Computed values

Zr$_{3}$Ta$_{2}$AlC$_{2}$ (space group No. 156) by DFT-LDA => density of states N(E) averaged over approximately E$_{F}$ ± 0.2 eV 0.659 states/eV per atom
(001) La$_{5}$RuTe$_{4}$ surface (space group No. 87), film 12.8 angstroms in thickness by r2SCAN+SOC => density of states N(E) averaged over approximately E$_{F}$ ± 0.2 eV 0.595 states/eV per atom
Ti$_{4}$Nb$_{3}$Pt$_{2}$, (10-10) thin film, approximately 8 Å thick, indexed in the ordered unit cell, with Pd on the outermost Pt sites by DFT (PBEsol) => density of states N(E) averaged over approximately E$_{F}$ ± 0.2 eV 0.991 states/eV per atom
(100) PdAu$_{2}$Zn$_{6}$ surface (space group No. 12), film 16.7 angstroms in thickness by DFT-LDA => density of states N(E) averaged over approximately E$_{F}$ ± 0.2 eV 0.297 states/eV per atom
ZrTiZnGa (space group I-4m2), (100) surface, 6.2 Å film by DFT (PBEsol) => density of states N(E) averaged over approximately E$_{F}$ ± 0.2 eV 1.137 states/eV per atom
Cu$_{2}$Sn$_{3}$, (0001) thin film, t ≈ 8 Å, outermost Cu atoms replaced with Ni by SG4 (remark: doubtful) => density of states N(E) averaged over approximately E$_{F}$ ± 0.2 eV 0.629 states/eV per atom
(100) Pt$_{4}$Ni$_{3}$Sn surface (space group No. 139), film 9.7 angstroms in thickness by DFT (PBEsol) => density of states N(E) averaged over approximately E$_{F}$ ± 0.2 eV 1.280 states/eV per atom, spin polarization P close to the Fermi level -46.02 %, largest local magnetic moment (spin contribution) 0.713 μB
VGe (space group P213), (001) surface, 9.6 Å film by DFT (PBEsol) => density of states N(E) averaged over approximately E$_{F}$ ± 0.2 eV 0.603 states/eV per atom
Au3Cu, (0001) film, about 12 Å thick ({0001} on the underlying hexagonal axes), with Ag for the outermost Au by r2SCAN meta-GGA (remark: doubtful) => density of states N(E) averaged over approximately E$_{F}$ ± 0.2 eV 0.416 states/eV per atom
(110) Ta$_{5}$W$_{4}$Pt surface (space group No. 123), film 6.9 angstroms in thickness by HSE06 hybrid DFT => density of states N(E) averaged over approximately E$_{F}$ ± 0.2 eV 0.666 states/eV per atom
(010) Y$_{6}$CuSe$_{3}$S$_{2}$ surface (space group No. 12), film 17.8 angstroms in thickness by r2SCAN meta-GGA => density of states N(E) averaged over approximately E$_{F}$ ± 0.2 eV 0.311 states/eV per atom
(010) Ta$_{2}$MoN$_{3}$ surface (space group No. 26), film 8.9 angstroms in thickness by optPBE-vdW => density of states N(E) averaged over approximately E$_{F}$ ± 0.2 eV 0.577 states/eV per atom
(100) Sc$_{2}$MnRh$_{3}$ surface (space group No. 65), film 6.5 angstroms in thickness by HSEsol => density of states N(E) averaged over approximately E$_{F}$ ± 0.2 eV 0.328 states/eV per atom, spin polarization P close to the Fermi level -8.92 %, largest local magnetic moment (spin contribution) 4.527 μB
NbRhAu (space group No. 107) by MGGAC => density of states N(E) averaged over approximately E$_{F}$ ± 0.2 eV 0.595 states/eV per atom, avg. Fermi velocity v$_{F}$ 3.760 10⁵ m/s
Ni$_{5}$Cu (space group No. 123) by rMS-RPBEl => density of states N(E) averaged over approximately E$_{F}$ ± 0.2 eV 1.129 states/eV per atom, spin polarization P close to the Fermi level -71.25 %, largest local magnetic moment (spin contribution) 0.738 μB
Sr$_{2}$ZnAl$_{3}$ (space group No. 8) by DFT (PBEsol) => density of states N(E) averaged over approximately E$_{F}$ ± 0.2 eV 0.430 states/eV per atom, G$_{H}$ 33.40 GPa, aggregate Young's modulus Y (VRH) 80.79 GPa, Poisson's ratio (Voigt–Reuss–Hill average) 0.209, longitudinal wave velocity of the polycrystalline aggregate 4.935 km s⁻¹, polycrystalline transverse sound velocity 2.992 km s⁻¹
Mg$_{2}$Hf$_{2}$Ti (space group No. 139) by HSE06 hybrid DFT => density of states N(E) averaged over approximately E$_{F}$ ± 0.2 eV 0.507 states/eV per atom
(100) CaZn$_{2}$Sn$_{2}$ surface (space group No. 139), film 9.0 angstroms in thickness by OFR2 => density of states N(E) averaged over approximately E$_{F}$ ± 0.2 eV 0.398 states/eV per atom
La8PdSn2 (space group C2/m), (001) surface, 6.4 Å film by AM05 => density of states N(E) averaged over approximately E$_{F}$ ± 0.2 eV 1.168 states/eV per atom
TaWMo (space group No. 107) by DFT (PBEsol) => density of states N(E) averaged over approximately E$_{F}$ ± 0.2 eV 0.387 states/eV per atom, avg. Fermi velocity v$_{F}$ 8.085 10⁵ m/s
(11-20) LaY$_{4}$Al$_{2}$ surface (space group No. 166), film 8.0 angstroms in thickness by HSE12s => density of states N(E) averaged over approximately E$_{F}$ ± 0.2 eV 1.097 states/eV per atom
MgHf$_{3}$N (space group No. 63) by BEEF-vdW => density of states N(E) averaged over approximately E$_{F}$ ± 0.2 eV 0.584 states/eV per atom
(11-20) Hf$_{3}$NbAl$_{2}$ surface (space group No. 164), film 9.5 angstroms in thickness by r2SCAN meta-GGA => density of states N(E) averaged over approximately E$_{F}$ ± 0.2 eV 0.777 states/eV per atom
Pt4CuAl3 (space group Fmmm) by DFT (PBEsol) (remark: doubtful: it relaxed to a cell whose proportions differ from the given one's by over 8%) => density of states N(E) averaged over approximately E$_{F}$ ± 0.2 eV 0.202 states/eV per atom, G$_{H}$ 88.87 GPa, aggregate Young's modulus Y (VRH) 233.9 GPa, c$_{11}$ 308.1 GPa, c$_{12}$ 171.7 GPa, c$_{13}$ 165.2 GPa
(100) TaNbSn surface (space group No. 107), film 12.3 angstroms in thickness by r2SCAN+SOC => density of states N(E) averaged over approximately E$_{F}$ ± 0.2 eV 0.591 states/eV per atom
(11-20) La$_{2}$Ni$_{3}$Ge surface (space group No. 187), film 6.1 angstroms in thickness by HISS => density of states N(E) averaged over approximately E$_{F}$ ± 0.2 eV 0.620 states/eV per atom
(100) SrPd$_{2}$Ge$_{2}$ surface (space group No. 139), film 6.6 angstroms in thickness by optB88-vdW => density of states N(E) averaged over approximately E$_{F}$ ± 0.2 eV 0.538 states/eV per atom
NdAl₂Ge₂ (space group P3̄m1, No. 164), (112̄0) face, 4.2 Å film by PBEsol+SOC => density of states N(E) averaged over approximately E$_{F}$ ± 0.2 eV 1.304 states/eV per atom, largest local magnetic moment (spin contribution) 3.183 μB, highest atom-resolved orbital moment m$_{L}$ in absolute value 1.978 μB
(0001) NbNi$_{3}$ surface (space group No. 194), film 6.4 angstroms in thickness by HSE03 => density of states N(E) averaged over approximately E$_{F}$ ± 0.2 eV 0.640 states/eV per atom
ZrRhGa (space group P-62m), (10-10) surface, 6.2 Å film by HSE06 hybrid DFT => density of states N(E) averaged over approximately E$_{F}$ ± 0.2 eV 0.778 states/eV per atom
MgRh$_{4}$Zn$_{3}$ (space group No. 166) by r2SCAN+rVV10 => density of states N(E) averaged over approximately E$_{F}$ ± 0.2 eV 0.572 states/eV per atom
Sc$_{2}$CuGa$_{2}$ (space group No. 127) by HSE12s => density of states N(E) averaged over approximately E$_{F}$ ± 0.2 eV 0.494 states/eV per atom